Calculated properties

According to PBEsol, ScSbF6 (space group C2/m) has a Sc-site bond length averaged over the 6 nearest neighbours of 2.015 Å.
According to HSE06, Li2ScBiTe4 (space group P2/m) has a Sc-site bond length averaged over the 6 nearest neighbours of 2.964 Å.
According to r2SCAN+D3(BJ), InSc2SbTe6 (space group Cm, monoclinic) has a Sc-site bond length averaged over the 6 nearest neighbours of 2.952 Å.
At the r²SCAN level, YScLi2Se4 (space group P2/m, monoclinic) shows a Sc-site bond length averaged over the 6 nearest neighbours of 2.741 Å.